Compound; Symmetry; Case; Theory; Remark; Result
Cl4 Fe1 Pd1; I4̄; Cr-on-Fe substitution, 1 in 4; LDA; doubtful: it includes the strain energy of another functional's geometry; ΔE_sub 0.36 eV
Ag1 Ge2 Y2; P4/mbm; neutral Ag antisite on the Y site, 30-atom cell; r2SCAN; -; "mean outward relaxation of the nearest neighbours around the defect 0.001 Å; displacement d_max of the most displaced host atom 0.122 Å"
Ag1 Au2 Zn4; R3̄m; -; GAM; -; theoretical electronic band gap 0.00 eV
ordered GaP₀.₄Sb₀.₆; Imm2; -; r2SCAN+D3(BJ)-ATM; -; directionally averaged hole effective mass (harmonic mean) 0.122 m_0
Ca1 Pt2 Sc1 Ti1 (100) surface; I4̄m2; 6.6 Å film; PBEsol; -; DOS within ~0.2 eV of E_F 1.095 states/eV per atom
Bi3PS3; P21/m; neutral Bi vacancy (next to 3 P and 3 S), 28-atom cell, from the pure elements; r2SCAN; -; defect formation enthalpy ΔH_f 3.21 eV
ordered Rb₂Se₀.₅Te₀.₅ (112̄0) surface; R3̄m; 8.7 Å film; HSE06; -; VBM depth below vacuum 3.91 eV
Ge4 Sn1 Sr2 Zn3; P4̄m2; neutral Zn antisite on the Ge site (site 1 of 3), 30-atom cell, from the pure elements; HSE06; doubtful: it includes the strain energy of another functional's geometry; defect formation enthalpy ΔH_f 0.35 eV
As4 Cd6 K3 P2 Rb3; C2/m; -; LDA; doubtful: it includes the strain energy of another functional's geometry; enthalpy of mixing ΔH_mix from the P3̄m1 end members RbKCd₂P₂ and RbKCd₂As₂ 0.619 meV/atom
Br2 Li4 O1; I4/mmm; -; HSE12s; -; theoretical electronic band gap 6.28 eV
Ni1 Ru3 (112̄0) surface; P6̄m2; 4.0 Å film; EV93; -; DOS within ~0.2 eV of E_F 1.598 states/eV per atom
SrLaCa2Au4Ga4; C2/m; -; BLYP; doubtful: it includes the strain energy of another functional's geometry; formation energy -0.72 eV atom⁻¹
As1 Ga1 In1 N1; Cm; -; PBEsol; -; formation energy 0.03 eV atom⁻¹
Mg2Pt3Pd8; P-1; (010) surface, 5.9 Å film; PBEsol; -; surface energy per unit area 1.86 J/m²
Ag2 Mg3 Sr2; C2/m; Al-on-Mg substitution (next to 4 Ag and 2 Mg), 1 in 12; PBEsol; -; ΔE_sub -0.08 eV
W2Mo; -; (101) film, about 12 Å thick ({310} on the underlying cubic axes), with Ta for the outermost W; r2SCAN; -; DOS within ~0.2 eV of E_F 0.551 states/eV per atom